Simulation summary

Trimethylaluminium adsorbed on a full inhibitor layer of acetic acid (bound by AcOH → C2H3O2* + ½ H2; 7.6 per nm²) on bare Ru(0001) surface (1.57 nm² cell, gas at 10 Pa) was studied in transition-state theory on optB88-vdW//r2SCAN+rVV10 (remark: not checked against measurements; the inhibitors move aside, over an unknown barrier; with estimated vibrations), where its log10(θ) at adsorption-desorption equilibrium for the intact molecule, 250 °C, reactions ignored equals -6.4.
HfCl4 adsorbed on a full inhibitor layer of tris(dimethylamino)(methyl)silane (bound by SiMe(NMe2)3 + H* → SiC5H15N2* + C2H7N; 1.4 per nm²), less one molecule per cell, on amorphous SiO2 with 4.1 OH per nm² (1.45 nm² cell, gas at 10 Pa) was studied in transition-state theory on optB88-vdW//r2SCAN+rVV10 (remark: not checked against measurements; one patch of a glass that a learned potential made; the slab has a lower form; with estimated vibrations), where its log10(θ) at adsorption-desorption equilibrium for the intact molecule, 250 °C, reactions ignored equals -0.2.